Simulation summary

Compound & Symmetry & System & Method & Remark & Highest zone-center phonon frequency [cm-1] \\
\hline
HfZr2TiO8 & C222 & +1.6% uniaxial strain along [001] & r2SCAN & without LO-TO splitting & 814 \\
monoclinic ZrGeSi$_4$N$_8$ & Pm & - & PBEsol & without LO-TO splitting & 1057 \\